formula  system  theory  remark  O K-edge absorption threshold (taken at a cross-section of 0.25 Mb) [eV]  O K-edge XAS centroid (528–548 eV) [eV]  position of the 1st of 4 absorption peaks at the O K edge [eV]  O K-edge NEXAFS peak energy (2nd peak out of 4) [eV]  O K-edge XANES peak position (peak 3 of 4) [eV]  X-ray absorption peak energy Ep (O K edge, 4th of 4 peaks) [eV]
low-density amorphous structure of InGaZnO₄ at 5.24 grams per cubic centimetre  O atom (neighbours Ga at 1.91 Å (which has 4 O), Zn at 1.92 Å (4 O), Ga at 1.94 Å (4 O), Zn at 2.43 Å (4 O); 2.71 Å from the defect) at an O vacancy (charge +2; the missing O was bonded to 2 In and 2 Zn; nearest metals In at 2.0 Å, Zn at 2.2 Å, Zn at 2.3 Å, Ga at 3.4 Å and Ga at 3.8 Å), 1 eV broadening, energy scale calibrated to ZnO's measured peak  LAK with a full core hole on r2SCAN geometries  such values missed their lab check; a learned potential made the glass; includes a lasting rearrangement of the glass  532.32  538.87  534.2  538.7  542.4  545.0